Simulation summary

* BaAu$_{2}$As$_{2}$ in P2$_{1}$/m: PET-OMat-S (machine-learned potential) wavenumber of the lowest-lying optical phonon at the Brillouin zone centre (negative if imaginary) 27.09 1/cm